Calculated properties

r²SCAN+rVV10 gives α-MoO3(010) (initially bare) at a coverage of 3.1 HBr/nm² (1.29 nm² cell) (remark: a rebuilt layer, which a real surface needn't reach; from a provisional projection; the slab may be too thin) a mean ICOHP for H-O pairs where the added H binds to 1 O of -9.31 eV and a mean H-O bond order (ICOBI) for added H bonded to 1 O of 0.71.